Ga₃Pt₄Y₂Si [#115] | DFT-r2SCAN | product of resistivity and electron mean free path along the least favourable axis 75.0 ×10⁻¹⁶ Ω m²
Sr₅Si₃ [#140] | DFT-r2SCAN | bulk modulus B_0 34 GPa